HSE06 on r2SCAN geometries run on low-density a-InGaZnO4 model with ρ = 5.24 g·cm⁻³, Ga atom (bonded to 5 O; 3.87 Å from the defect) at an O vacancy holding one H (charge -1; as H on metal; the missing O was bonded to 2 In and 2 Zn; nearest metals In at 1.7 Å, Zn at 1.8 Å, In at 2.1 Å, Zn at 2.3 Å and Ga at 3.4 Å) (remark: such values missed their lab check; a learned potential made the glass; it may ionize in a larger cell; metals trap two of the electrons, and in HSE06 such forms are almost never as stable as charge +1) finished: ⁷¹Ga quadrupole coupling C_Q (eQV_zz/h) = -18.6 MHz
r2SCAN molecular dynamics run on bare Mo(110), one impact of a neutral 15 eV Ar atom, incident along the normal, aimed at a point 0.1 Å from the highest Mo atom, on a line that passes 0.10 Å from Mo at the top and 1.47 Å from Mo 2.1 Å below the top, slab at 0 K, depths below the host's highest atom, negative above it (remark: one trajectory, not a mean) finished: distance from the projectile to the nearest atom at 1.3 fs = 4.19 Å, distance from the projectile to the nearest atom at 8.9 fs = 3.54 Å, distance from the projectile to the nearest atom at 16.6 fs = 2.89 Å, distance from the projectile to the nearest atom at 24.3 fs = 2.24 Å, distance from the projectile to the nearest atom at 35 fs = 1.65 Å, distance from the projectile to the nearest atom at 55.1 fs = 2.98 Å
rev-vdW-DF2 run on the reaction CH3CH2CH3* → CH3CHCH3* + H* on Al-terminated Al3Ti(110) (remark: not checked against measurements) finished: ΔE of reaction with adsorbates at infinite separation = 0.55 eV
HSE06 on r2SCAN geometries run on amorphous In-Ga-Zn oxide (In:Ga:Zn = 1:3:2), In atom (bonded to 5 O; 3.80 Å from the defect) at interstitial H (charge -1; as H on metal; nearest metals Ga at 1.6 Å, Zn at 2.0 Å, Ga at 2.6 Å, Ga at 2.9 Å and Ga at 3.0 Å) (remark: such values missed their lab check, which had only other elements; a learned potential made the glass; usually not the lowest form at this charge) finished: ¹¹⁵In nuclear quadrupole coupling constant (C_Q) = 408 MHz
r²SCAN run on Si2 Ta1 (#180), tantalum-site molybdenum (Mo_Ta) finished: Bader charge on Mo = 0.27 e, atomic magnetic moment of molybdenum = 0.0 μ_B, Ω_rel = -3.1 Å³, d_min(Mo-Si) = 2.58 Å, d_min(Mo-Ta) = 3.26 Å
r²SCAN run on amorphous indium-gallium oxide (1:2 In:Ga), Ga atom (bonded to 4 O at 1.83 to 1.88 Å), defect-free, melt-quenched sample 2 (remark: such values missed their lab check; a learned potential made the glass) finished: ⁷¹Ga quadrupole coupling C_Q (eQV_zz/h) = 12.5 MHz, η_Q = 0.83
scalar-relativistic MP2 run on isolated neutral Cr–Pt diatomic system, collision: head-on, energy: CM frame, electronic state: lowest found (remark: not checked against measurements; lacks spin-orbit coupling, which matters here; less sure, as one determinant describes the pair poorly) finished: distance of closest approach r_0 at E = 1 eV = 1.716 Å, distance of closest approach r_0 at E = 3 eV = 1.639 Å
r2SCAN+rVV10 run on pyridine* on clean Cu(111), coverage 1.14 × 10¹⁴ cm⁻², molecular state finished: shortest interfacial N-Cu bond, adsorbate N to substrate Cu = 2.06 Å
PBEsol ΔSCF on r2SCAN+rVV10 geometries run on (0001)-oriented α-Al2O3 with its surface hydroxylated to 15.3 bridging OH per nm², C atom (in C2H5Zn; bonded to 2 H, C and Zn) of the adsorbed product of the step O-H* + ZnEt2 → O-ZnEt* + C2H6, at a coverage of 0.73/nm² (remark: not checked against measurements; the product may have lower forms) finished: core-level C 1s binding-energy shift (relative to C bonded to 2 H, C and Zn in gaseous ZnEt2) = -1.54 eV
rev-vdW-DF2 run on TiCpN adsorbed on N/Ti-terminated TiN(100) (remark: this method missed its lab check) finished: E_form using solid Ti and CH4, NH3 and H2 gases as references = 4.37 eV
r2SCAN with HSE06 band edges run on beta-Si3N4, arsenic interstitial (As_i) (remark: a lower state may be missing; a charge may not be stable; an unsure finite-size correction; the carriers may be the host's own; the host's gap may be too narrow) finished: charge-state transition level (+2/+3) referenced to the VBM = 0.14 eV, charge-state transition level (+2/+3) under the CBM = 5.63 eV
ωB97M-V//ωB97X-D3(BJ) run on the gas-phase dissociation GeCl4(NMe3)⁺ (in loosely held pieces) → GeCl4⁺ + NMe3 (remark: not checked against measurements) finished: 0 K dissociation energy = 3.93 eV
r2SCAN+rVV10 run on WCl5 adsorbed at the bare (110) facet of NiAl, coverage 1.08 × 10¹⁴ cm⁻², molecular state finished: E_def,surf = 0.33 eV, deformation energy of the adsorbate = 2.54 eV, adsorbate-surface interaction energy E_int at the adsorbed geometry = -5.66 eV, ΔE_c,nl on adsorption (nonlocal dispersion term) = -0.68 eV, ΔZPE_ads = 0.01 eV, highest normal-mode wavenumber of the adsorbate in the harmonic approximation = 341 cm-1
LAK run on Lu5Si3C (P63/mcm), r2SCAN structure finished: average carrier speed at the Fermi level = 3.02 ×10⁵ m/s
r2SCAN ΔSCF on r2SCAN+rVV10 geometries run on clean InP(110), O atom (bonded to P and In of the surface; one of 2 alike) of reacted O3 (split into 3 × O (on In and P)), at a coverage of 0.68/nm² (remark: not checked against measurements; other products may be lower) finished: O 1s binding energy shift relative to O bonded to O in gas-phase O3 = -6.17 eV, O 1s core-level shift in the initial-state approximation (referenced to O bonded to O in gas-phase O3) = -3.12 eV, final-state contribution to the O 1s core-level shift relative to O bonded to O in gas-phase O3 = -3.05 eV
r²SCAN run on N3 Nb4 (#139), neutral vacant niobium site (Va_Nb), chemical potentials bounded by the elemental phases or spontaneous vacancy formation, competing compounds not considered (remark: not checked against measurements) finished: defect formation energy (Nb-rich) = 1.63 eV, defect formation energy (N-rich) = 0.00 eV
ωB97M-V without VV10//ωB97X-D3(BJ) run on gaseous InMe(NMe2)2, name: bis(dimethylamido)(methyl)indium finished: dipole moment = 0.64 D
r²SCAN run on RuAl (Pm-3m), in shear on (001) along [100], other stresses relaxed finished: strain along the plane normal under 1.4% shear = 0.0 %, strain along the plane normal under 3.5% shear = 0.1 %, strain along the plane normal under 7% shear = 0.3 %, strain along the plane normal under 10.5% shear = 0.7 %, strain along the plane normal under 14% shear = 1.3 %
rev-vdW-DF2//r2SCAN+rVV10 run on a-HfO2 slab with 6.7 surface OH per nm², inhibitor layer of methanesulfonic acid (bound by MeSO3H + OH* → CH3SO3* + H2O), lateral cell area: 1.19 nm² (remark: r2SCAN+rVV10 missed its lab check on layers' densities and losses; one patch of a glass that a learned potential made) finished: mean reaction energy of the molecules added between 0 and 0.8 per nm² = -1.18 eV, mean reaction energy of the molecules added between 0.8 and 1.7 per nm² = -0.87 eV, mean reaction energy of the molecules added between 1.7 and 2.5 per nm² = -1.13 eV, mean reaction energy of the molecules added between 2.5 and 3.3 per nm² = -0.73 eV, mean reaction energy of the molecules added between 3.3 and 4.2 per nm² = -0.19 eV, mean reaction energy of the molecules added between 4.2 and 5 per nm² = 0.23 eV
r2SCAN + SOC run on Ge1 Rh1 Ta1 (#62), crystal structure from r2SCAN, cell edges b, a, c in order of increasing length finished: ballistic-limit conductance per cross-sectional area, current crossing the (001) plane = 0.0927 ×10¹⁵ S/m², ballistic-limit conductance per cross-sectional area, current crossing the (100) plane = 0.113 ×10¹⁵ S/m², ballistic-limit conductance per cross-sectional area, current crossing the (010) plane = 0.121 ×10¹⁵ S/m², ballistic-limit conductance per cross-sectional area, current crossing the (110) plane = 0.120 ×10¹⁵ S/m², ballistic-limit conductance per cross-sectional area, current crossing the (101) plane = 0.102 ×10¹⁵ S/m², ballistic-limit conductance per cross-sectional area, current crossing the (011) plane = 0.115 ×10¹⁵ S/m²
DD-PBE0 on r2SCAN geometries run on interstitially incorporated Ir in amorphous SiO2, averaged over cells with only the lowest-energy site of each counted (remark: not checked against measurements; a learned potential made the glass; this method may prefer other sites) finished: charge-state transition level (+2/+3) referenced to the VBM = 1.93 eV, charge-state transition level (+1/+2) referenced to the VBM = 3.93 eV
PBEsol + Boltzmann transport with a constant relaxation time run on Ag5 Sr1 (#191), crystal structure from r2SCAN (remark: the same calculation in r2SCAN missed its lab check on Hall coefficients for a constant mean free path) finished: ordinary R_H at 295 K (H ∥ a, low-field limit, negative if electron-like) = 0.080 ×10⁻¹⁰ m³/C, 295 K low-field ordinary Hall coefficient (B along c, electrons negative, holes positive) = -2.27 ×10⁻¹⁰ m³/C, ordinary Hall effect (OHE) coefficient averaged over orientations at 295 K (weak field, negative for electrons) = -0.705 ×10⁻¹⁰ m³/C
transition-state theory on HSE06-D3(BJ)//r2SCAN+rVV10 run on buckled-dimer p(2×2) phase of the clean (100) face of germanium, reaction SiCl4 → SiCl3* + Cl*, in-plane cell area 1.28 nm², pressure of the gas 10 Pa (remark: r2SCAN+rVV10 missed its lab check on sticking probabilities; a lower path may exist; the product can fall back, so it assumes a further step that takes 1 s; with estimated vibrations) finished: log₁₀ of the net reaction rate per surface site (s⁻¹) at 150 °C, side reactions ignored = 1.8, log₁₀ of the net reaction rate per surface site (s⁻¹) at 250 °C, side reactions ignored = 1.7, log₁₀ of the net reaction rate per surface site (s⁻¹) at 350 °C, side reactions ignored = 1.7, log₁₀ of the net reaction rate per surface site (s⁻¹) at 450 °C, side reactions ignored = 1.2
HSE06-D3(BJ)//r2SCAN+rVV10 run on wurtzite CoO(0001) with 5.7 bridging OH per nm² (a model of native cobalt oxide), inhibitor layer of pyridine (bound by pyridine → pyridine*), lateral cell area: 1.40 nm² (remark: r2SCAN+rVV10 missed its lab check on layers' densities and losses; this layer may not form) finished: saturation coverage θ_sat (filled until no sites remain or further molecules gain over 0.5 eV less than the first) = 2.8 molecules per nm²